Calculated properties

We ran r2SCAN on the (010) surface of BiRhO3 (space group Cmcm) and found that its vacuum work function is 4.1 eV.
When RbCuSc2O4 (space group P-6m2, No. 187) is calculated with HSE06, the calculated lowest direct bandgap is 3.68 eV, the calculated band gap in the presence of spin-orbit coupling is 3.51 eV, the density ρ is 4.59 g/cc and the decomposition energy (negative if stable) is 54 meV atom⁻¹.
We ran HSE06 on Sr2TeBr2 (space group P-3m1, No. 164) and found that its calculated energy gap is 3.8 eV.
When the Cd2GeTe4 (1 1 1) surface (space group P-42m, No. 111) is calculated with r²SCAN+rVV10, the surface energy per unit area is 0.5 J/m2.
When the (114) surface of ErPt5Ga2 (space group I4/mmm) is calculated with RPBE (remark: on (114), C next to Pt, O to Er and Pt), the E_a(CO2(g) dissociative adsorption, RPBE) is 0.58 eV, the RPBE energy barrier for CO2 dissociation from the molecularly adsorbed state is 1.09 eV, the E_TS for CO2 dissociation in RPBE is 0.58 eV and the DFT-RPBE energy of side-by-side CO2 dissociation products is 0.33 eV.
When WPtAg (space group I4mm, No. 107) is calculated with r2SCAN, the E_form is -0.1 eV atom⁻¹.
We ran r2SCAN on the Cu6Ge (01-15) surface (space group R-3m, No. 166) and found that its surface energy per unit area is 1.5 J/m2.
When Ti2AgN (space group P-3m1, No. 164) is calculated with a learned potential, on a structure that the potential relaxed and DFT didn't, the equilibrium volume V_0 from ML force field relaxation only (no DFT relaxation) is 13.45 Å3/atom, the ΔE_f with both energy and relaxation from an ML potential instead of DFT is -0.943 eV atom⁻¹ and the energy relative to competing phases from a machine-learning potential, on a geometry optimized with the potential but not with DFT is 58 meV atom⁻¹.